Na2(OH)Br (space group P21/m) | DFT-PBE | compression modulus: 13 GPa
RbZr2F9 (space group #164) | DFT-PBE | ρ_calc: 2.61 g/cm^3 | E_hull (compound itself excluded from the hull): -4 meV per atom | cohesive energy Ec: 5.57 eV/atom